Simulation summary

Crystal	Method	Remark	Minimum bond length from adsorbed-species molybdenum to surface silicon [angstrom]	Nearest-neighbor distance from adsorbate Mo to surface Mo [angstrom]	Minimum bond length from adsorbed-species chlorine to surface silicon [angstrom]	Minimum bond length from adsorbed-species chlorine to surface molybdenum [angstrom]	Longest intra-adsorbate Mo-Cl bond length [angstrom]
adsorbed MoCl₄ on silicon-terminated MoSi₂(10-11) (hexagonal polymorph)	rev-vdW-DF2	the surface itself rearranges; some starts fell apart, so it may be short-lived	2.51	3.05	2.22	2.53	2.61